PBEsol predicts that HfMn2As2 (space group I4/mmm) has a volume per atom of 14.6 Å3/atom.
OFR2 gives MnPd₆V (space group P4/mmm) a volume per atom of 14.3 Å3/atom.